Simulation summary

At the r2SCAN+rVV10 level, F-43m GaSb(100) on P-4m2 InGaSb2(001) [zincblende (100)], fit 4 (remark: not checked against measurements) shows a valence band discontinuity ΔEv (positive if higher in GaSb) of -0.05 eV.

According to r2SCAN+rVV10 with HSE06 band edges, hexagonal K3As(10-10)/orthorhombic SnS(100) (remark: this method missed its lab check) has a valence band discontinuity ΔEv (positive if higher in K3As) of 0.06 eV and a conduction band discontinuity ΔEc (positive if higher in K3As) of -0.35 eV.

According to r2SCAN+rVV10 with HSE06 band edges, tetragonal CdSnAs2(100)/chalcopyrite MgGeAs2(001) (remark: not checked against measurements) has a valence band discontinuity ΔEv (positive if higher in CdSnAs2) of 0.29 eV.

According to r2SCAN+rVV10 with HSE06 band edges, F-43m AgI(100) on I-42d ZnSnSb2(100), fit 3 (remark: not checked against measurements) has a valence band discontinuity ΔEv (positive if higher in AgI) of -0.78 eV and a conduction band discontinuity ΔEc (positive if higher in AgI) of 1.13 eV.

At the r2SCAN+rVV10 with HSE06 band edges level, P3221 SiO2(10-10) on R-3 La4Ti3O12(0001) shows a valence band discontinuity ΔEv (positive if higher in SiO2) of -1.71 eV and a conduction band discontinuity ΔEc (positive if higher in SiO2) of 1.66 eV.

At the r2SCAN+rVV10 with HSE06 band edges level, trigonal GeO2(10-10)/ilmenite-type CaSnO3(0001) shows a valence band discontinuity ΔEv (positive if higher in GeO2) of -0.01 eV and a conduction band discontinuity ΔEc (positive if higher in GeO2) of 0.63 eV.

At the r2SCAN+rVV10 with HSE06 band edges level, rhombohedral CaCN2(01-12)/rhombohedral Bi2Te2Se(0001) (remark: this method missed its lab check) shows a valence band discontinuity ΔEv (positive if higher in CaCN2) of -0.18 eV and a conduction band discontinuity ΔEc (positive if higher in CaCN2) of 4.44 eV.

According to r2SCAN+rVV10 with HSE06 band edges, olivine-type Ca2GeO4(101)/rhombohedral CrGeTe3(0001) has a valence band discontinuity ΔEv (positive if higher in Ca2GeO4) of -0.97 eV and a conduction band discontinuity ΔEc (positive if higher in Ca2GeO4) of 3.93 eV.

At the r2SCAN+rVV10 with HSE06 band edges level, tetragonal ZnSnP2(101)/tetragonal CuAlSe2(101), fit 2 (remark: this method missed its lab check) shows a valence band discontinuity ΔEv (positive if higher in ZnSnP2) of 0.50 eV and a conduction band discontinuity ΔEc (positive if higher in ZnSnP2) of -0.10 eV.

According to r2SCAN+rVV10 with HSE06 band edges, CdSb-type ZnAs(010)/palmierite-type Ba3V2O8(01-12) has a valence band discontinuity ΔEv (positive if higher in ZnAs) of 2.78 eV and a conduction band discontinuity ΔEc (positive if higher in ZnAs) of -1.65 eV.

At the r2SCAN+rVV10 with HSE06 band edges level, cubic CdTe(111)B/tetragonal BaTe3(100) shows a valence band discontinuity ΔEv (positive if higher in CdTe) of 0.03 eV and a conduction band discontinuity ΔEc (positive if higher in CdTe) of -0.05 eV.

At the r2SCAN+rVV10 with HSE06 band edges level, CdSb-type ZnAs(100)/orthorhombic GeAsSe(001) shows a valence band discontinuity ΔEv (positive if higher in ZnAs) of 0.91 eV and a conduction band discontinuity ΔEc (positive if higher in ZnAs) of -0.39 eV.

According to r2SCAN+rVV10 with HSE06 band edges, R-3m GeSb2Te4(0001) on Immm Rb2PtS2(011) (remark: this method missed its lab check) has a valence band discontinuity ΔEv (positive if higher in GeSb2Te4) of 0.20 eV and a conduction band discontinuity ΔEc (positive if higher in GeSb2Te4) of -2.09 eV.

At the r2SCAN+rVV10 with dielectric-dependent hybrid r2SCAN band edges level, chalcopyrite MgGeP2(001)/tetragonal ZnGeAs2(100) (remark: not checked against measurements) shows a valence band discontinuity ΔEv (positive if higher in MgGeP2) of -0.77 eV and a conduction band discontinuity ΔEc (positive if higher in MgGeP2) of 0.52 eV.

According to r2SCAN+rVV10 with HSE06 band edges, cubic GaSb(110)/orthorhombic LaYO3(001) has a valence band discontinuity ΔEv (positive if higher in GaSb) of 2.97 eV and a conduction band discontinuity ΔEc (positive if higher in GaSb) of -2.71 eV.

At the r2SCAN+rVV10 with HSE06 band edges level, cubic MnSe(100)/cubic Si(100) shows a valence band discontinuity ΔEv (positive if higher in MnSe) of -0.93 eV and a conduction band discontinuity ΔEc (positive if higher in MnSe) of 0.15 eV.

At the r2SCAN+rVV10 with HSE06 band edges level, α-SnWO4(010)/cubic Rb2O(111) shows a valence band discontinuity ΔEv (positive if higher in SnWO4) of -0.25 eV and a conduction band discontinuity ΔEc (positive if higher in SnWO4) of -1.26 eV.

At the r2SCAN+rVV10 with HSE06 band edges level, trigonal AlPO4(0001)/rhombohedral MoS2(0001) shows a valence band discontinuity ΔEv (positive if higher in AlPO4) of -2.84 eV and a conduction band discontinuity ΔEc (positive if higher in AlPO4) of 3.59 eV.

According to r2SCAN+rVV10 with dielectric-dependent hybrid r2SCAN band edges, cubic InP(100)/tetragonal ZnSnAs2(100), fit 2 (remark: not checked against measurements) has a valence band discontinuity ΔEv (positive if higher in InP) of -0.56 eV and a conduction band discontinuity ΔEc (positive if higher in InP) of 0.35 eV.

According to r2SCAN+rVV10 with HSE06 band edges, cubic GeTe(100)/SiO2(001) [I-42d] has a valence band discontinuity ΔEv (positive if higher in GeTe) of 5.55 eV and a conduction band discontinuity ΔEc (positive if higher in GeTe) of -2.02 eV.

According to r2SCAN+rVV10 with HSE06 band edges, cubic GeTe(110)/tetragonal ZnGeAs2(101) (remark: this method missed its lab check) has a valence band discontinuity ΔEv (positive if higher in GeTe) of 0.37 eV and a conduction band discontinuity ΔEc (positive if higher in GeTe) of -0.39 eV.

According to r2SCAN+rVV10 with HSE06 band edges, tetragonal Bi2O2Se(103)/orthorhombic RbO(001) (remark: this method missed its lab check) has a valence band discontinuity ΔEv (positive if higher in Bi2O2Se) of -0.65 eV.

At the r2SCAN+rVV10 with HSE06 band edges level, R3m GeTe(11-20) on P63/mmc Na3As(0001) (remark: this method missed its lab check) shows a valence band discontinuity ΔEv (positive if higher in GeTe) of 0.45 eV.

At the r2SCAN+rVV10 with HSE06 band edges level, Fm-3m SrO(100) on P63mc AlN(11-20) shows a valence band discontinuity ΔEv (positive if higher in SrO) of -2.30 eV and a conduction band discontinuity ΔEc (positive if higher in SrO) of -3.17 eV.